Q: What does HISS give for NaCrTe2 (P-3m1)?
A: The highest spin magnetic moment among all atomic sites is 3.432 μ_B.

Task: estimate the DFT (r2SCAN) result for Na₂IrF₆ (P3̄1m, #162) (-0.5% (0001) biaxial strain).
Answer: highest spin magnetic moment among all atomic sites 0.605 μ_B

Task: estimate the DFT (LDA) result for VTe (Cmcm, #63).
Answer: highest spin magnetic moment among all atomic sites 2.355 μ_B

Q: What does TASK give for FeTeCl₇ (P1, #1)?
A: The highest spin magnetic moment among all atomic sites is 4.027 μ_B.

Task: estimate the PBE+U result for Cs₂CrV₂O₈ (Pba2, #32).
Answer: highest spin magnetic moment among all atomic sites 2.060 μ_B

Task: estimate the hybrid DFT (HSE06) result for LiCrS₂ (C2/m, #12).
Answer: highest spin magnetic moment among all atomic sites 2.971 μ_B
In experiments on LiCrS2 (P-3m1), the ordered moment is 2.26 μB (for Cr, powder neutron diffraction).

Task: estimate the DFT (PBEsol) result for SrFeBi₂O₆ (R3, #146) (uniaxial ε_[0001] = +3%, ε⊥ = 0).
Answer: highest spin magnetic moment among all atomic sites 3.756 μ_B, strain energy per atom 4.519 meV per atom and σ (uniaxial, tension positive) 3.724 GPa

Q: What does DFT (LDA) give for Na5Co2S4Br (I4mm)?
A: The highest spin magnetic moment among all atomic sites is 1.577 μ_B.

Task: estimate the PBE+U result for Ba2LaCo3O7 (P1).
Answer: highest spin magnetic moment among all atomic sites 2.560 μ_B

Task: estimate the hybrid DFT (HSE06) result for Sr₃NiSb₂O₉ (P3̄m1, #164).
Answer: highest spin magnetic moment among all atomic sites 1.744 μ_B

Q: What does mBEEF give for Rb₃MnO₄ (I4̄2m, #121) (at 1 GPa)?
A: The highest spin magnetic moment among all atomic sites is 1.680 μ_B.

Q: What does hybrid DFT (HSE06) give for CrRhF6 (P-31c)?
A: The highest spin magnetic moment among all atomic sites is 2.859 μ_B.

Task: estimate the hybrid DFT (HSE06) result for Hf₂FeN (R3m, #160).
Answer: highest spin magnetic moment among all atomic sites 2.488 μ_B

Task: estimate the SCAN result for Ba₂MnGa₂O₆ (R3̄m, #166) (at 5 GPa).
Answer: highest spin magnetic moment among all atomic sites 2.834 μ_B

Q: What does rev-vdW-DF2 give for Pt₂Zr₂MoWS₁₂ (C2, #5)?
A: The highest spin magnetic moment among all atomic sites is 1.399 μ_B.

Q: What does DFT (PBEsol) give for Tb₂O₂Te (I4/mmm, #139)?
A: The highest spin magnetic moment among all atomic sites is 5.776 μ_B.